Computed values

* lutetium hafnium tantalum oxide LuHf<sub>2</sub>TaO<sub>8</sub> (P1): r2SCAN net magnetic moment μ 0.00 μB per atom
* BaMn(TeO<sub>3</sub>)<sub>2</sub> (R-3): r2SCAN+U net magnetic moment μ 0.00 μB per atom
* lithium silver fluoride LiAgF<sub>3</sub> (P2<sub>1</sub>/c): r2SCAN net magnetic moment μ 0.00 μB per atom
* lutetium tantalum oxide LuTaO<sub>4</sub> (I4<sub>1</sub>/a): HSE06 net magnetic moment μ 0.00 μB per atom
* Y2Rh3PtSi4 (Ibam): r2SCAN net magnetic moment μ 0.00 μB per atom
* tin bromide SnBr<sub>2</sub> (P2<sub>1</sub>/m): r2SCAN+rVV10 net magnetic moment μ 0.00 μB per atom
* Co3Pt (P63/mmc): r2SCAN net magnetic moment μ 1.52 μB per atom
* intermetallic NaScPt<sub>2</sub>Cd<sub>4</sub> (P4/mmm): r2SCAN net magnetic moment μ 0.00 μB per atom
* barium strontium oxide Ba<sub>9</sub>Sr<sub>11</sub>O<sub>20</sub> (R-3m): r2SCAN net magnetic moment μ 0.00 μB per atom
* intermetallic TiNbGa<sub>2</sub> (I4/mmm): r2SCAN net magnetic moment μ 0.00 μB per atom
* D022 VAl3 (I4/mmm): PBE net magnetic moment μ 0.00 μB per atom
* Ra2MgTeO6 (P63mc): r2SCAN net magnetic moment μ 0.00 μB per atom
* rhombohedral Bi2Se3 (R-3m): rev-vdW-DF2 net magnetic moment μ 0.00 μB per atom
* AlPO4 (Cmcm): PBE net magnetic moment μ 0.00 μB per atom
* Be<sub>2</sub>I<sub>3</sub>Br (P222<sub>1</sub>): r2SCAN+rVV10 net magnetic moment μ 0.00 μB per atom
* strontium indium tantalum oxide SrIn<sub>2</sub>Ta<sub>2</sub>O<sub>7</sub> (C2/m): r2SCAN+rVV10 net magnetic moment μ 0.00 μB per atom
* ULi₂F₈ (I4/mmm, no. 139): r2SCAN net magnetic moment μ 0.00 μB per atom
* PTeO<sub>3</sub>F<sub>3</sub> (P2<sub>1</sub>/c): r2SCAN net magnetic moment μ 0.00 μB per atom
* intermetallic La<sub>2</sub>MgPd<sub>2</sub> (P4/mbm): PBE net magnetic moment μ 0.00 μB per atom
* strontium europium bismuth oxide Sr<sub>2</sub>EuBiO<sub>3</sub> (C2): r2SCAN+rVV10 net magnetic moment μ 0.86 μB per atom
* Ac<sub>3</sub>Te<sub>2</sub>I<sub>5</sub> (P2<sub>1</sub>/m): r2SCAN+D4 net magnetic moment μ 0.00 μB per atom
* potassium silver tin telluride K<sub>2</sub>Ag<sub>2</sub>SnTe<sub>4</sub> (Ibam): r2SCAN net magnetic moment μ 0.00 μB per atom
* Mg<sub>2</sub>NCl (I-42d): r2SCAN net magnetic moment μ 0.00 μB per atom
* U2RhBi2 (Pn-3m): r2SCAN+D4 net magnetic moment μ 0.96 μB per atom